DFT results

r2SCAN with HSE06 band edges gives a vacancy on the sulfur sublattice in In3S6Y (P2_1/m, No. 11) (site 2e at 0.1 0.25 0.45, in the growth that favours it most) (remark: further charges may be stable) a formation energy with Fermi level in mid gap of 0.41 eV.
DFT-r2SCAN gives a random alloy of Hf1.5Ti1.5Ni20B6 (Fm-3m) an energy of formation of -0.4 eV per atom.
DFT-r2SCAN predicts that the BaNiSn3(100) surface (I4mm, No. 107) (BaNiSn3-terminated, with BaNiSn3 beneath) has a tensile surface stress averaged over directions of 1.4 N/m.
DFT-HSE06 gives interstitial Ga in AgGaTe2 (I-42d) a transition level above valence band (+1/0) of 1.27 eV and a transition level below conduction band (+1/0) of 0.00 eV.
r2SCAN with HSE06 band edges gives a vacancy on the barium sublattice in BaO3Sr2 (P-3m1, No. 164) (remark: further charges may be stable) a zero phonon line (electron capture at charge -1) of 3.11 eV, a relaxation energy (electron capture at charge -1) of 0.87 eV, a mean phonon energy (electron capture at charge -1) of 36 meV, a lower bound on the Huang Rhys factor (electron capture at charge -1) of 24.5, a classical barrier to nonradiative capture (electron capture at charge -1) of 1.43 eV and an emission peak if radiative (electron capture at charge -1) of 2.23 eV.
DFT-r2SCAN predicts that the B4Co4Y(101) surface (P4_2/nmc, No. 137) (terminated by a half layer of Y2B2, with Co beneath) has a work function of 3.5 eV.
DFT-HSE06 gives nitrogen on the oxygen site complexed with a vacancy on the oxygen sublattice in HfZrO4 (hafnium zirconate) (Pc, No. 7) (an ordered alloy) (remark: a level of N_O–v_O may be missing) a binding energy (positive if they attract) (Fermi level at mid-gap) of 0.67 eV and a binding energy (positive if they attract) (between neutral defects) of 2.38 eV.
DFT-r2SCAN gives the CGeMn2(10-11) surface (P6_3/mmc, No. 194) (Ge-terminated, with Mn and C beneath) a work function of 4.3 eV.
DFT-r2SCAN predicts that titanium on the aluminum site complexed with zinc on the aluminum site in corundum (aluminum(III) oxide) has a binding energy (positive if they attract) (Ti_Al(+1) + Zn_Al(+1) → Ti_Al–Zn_Al(+2)) of -0.30 eV, a binding energy (positive if they attract) (Ti_Al(+1) + Zn_Al(0) → Ti_Al–Zn_Al(+1)) of 0.14 eV, a binding energy (positive if they attract) (Ti_Al(+1) + Zn_Al(-1) → Ti_Al–Zn_Al(0)) of 0.70 eV, a binding energy (positive if they attract) (Ti_Al(0) + Zn_Al(-1) → Ti_Al–Zn_Al(-1)) of 0.15 eV and a binding energy (positive if they attract) (Ti_Al(-1) + Zn_Al(-1) → Ti_Al–Zn_Al(-2)) of -0.44 eV.
r2SCAN+rVV10 with HSE06 band edges gives chromium on the tin site in Sn(IO3)4 (stannic iodate) (P-1, No. 2) (in equilibrium with the phases into which the crystal would decompose) a formation energy with Fermi level in mid gap of 0.10 eV.
DFT-r2SCAN gives the (010) surface of BaCuF4 (Cmc21) (ending in F over F and Ba, from the bulk band edges) an electron affinity of 5.0 eV.
DFT-HSE06 predicts that the Mg2Sb2Sr(10-12) surface (P-3m1, No. 164) (Sb-terminated, with Mg beneath, from the bulk band edges) has an ionization potential of 4.6 eV.
DFT-r2SCAN gives the Fe2LuSi2(001) surface (I4/mmm, No. 139) (terminated by a half layer of Lu, with Si beneath) a work function of 2.9 eV.
DFT-r2SCAN gives the (10-1) surface of Hf5NbC6 (C2/m) (ending in Hf5NbC6 over Hf5NbC6) a tensile surface stress averaged over directions of 3.2 N/m.
DFT-HSE06 predicts that a vacancy on the lanthanum sublattice in H-type lanthanum pyrosilicate (P-1, No. 2) (site 2i at 0.24 0.72 0.35) (remark: further charges may be stable) has a transition level above valence band (+2/+1) of 0.84 eV, a transition level below conduction band (+2/+1) of 6.04 eV, a transition level above valence band (+1/0) of 1.56 eV, a transition level below conduction band (+1/0) of 5.32 eV, a transition level above valence band (0/-3) of 1.69 eV and a transition level below conduction band (0/-3) of 5.19 eV.
r2SCAN with HSE06 band edges gives cadmium on the hafnium site in ferroelectric orthorhombic hafnium(IV) oxide (remark: further charges may be stable) an emission width at 300 K (electron capture at charge -1) of 0.62 eV.
r2SCAN with HSE06 band edges predicts that N on Se's site in chalcopyrite CuInSe2 (I-42d) has a unpaired electrons (charge 0) of 1 and a unpaired electrons (charge -1) of 0.00.
DFT-HSE06 gives magnesium on the titanium site complexed with niobium on the titanium site in anatase (titanium(IV) oxide) (remark: the host may rearrange around Mg_Ti–Nb_Ti(+2)) a net spin moment (charge +2) of 1 μB.
r2SCAN with HSE06 band edges gives Mg on Li's site in LiTa3O8 (C2/c) (in the growth that favours it most) (remark: further charges may be stable) a formation energy with Fermi level in mid gap of -1.84 eV.
r2SCAN+U predicts that the BaNiO4Pd(110) surface (Imma, No. 74) (terminated by a half layer of Ba, with 2 O beneath) has a moment within spheres of topmost atoms (Ni) of 1.61 μB.
DFT-r2SCAN gives the AsO6SbZn(10-13) surface (P-31c, No. 163) (terminated by a half layer of O, with O, As, O, Zn, O, As, O, 2 O and SbO2 beneath, from the bulk band edges) an ionization potential of 8.6 eV.
DFT-r2SCAN predicts that a random substitutional alloy of Y0.533La0.467Ir3B2 (P6/mmm, No. 191) has a mixing energy of 5.1 meV/atom, an interaction parameter of 0.123 eV per shared site, a density of 14.44 g/cm³ and a volume above Vegard's law of 0.1 %.
DFT-HSE06 predicts that cobalt on the aluminum site in Al4AsSb3 (P-43m, No. 215) has a transition level above valence band (0/-1) of 0.14 eV and a transition level below conduction band (0/-1) of 1.30 eV.
r2SCAN+rVV10 with HSE06 band edges gives a vacancy on the nitrogen sublattice in C6H3N2SBr (P-1, No. 2) (site 2i at 0.31 0.73 0.94, in equilibrium with the phases into which the crystal would decompose) a formation energy with Fermi level in mid gap of 2.33 eV.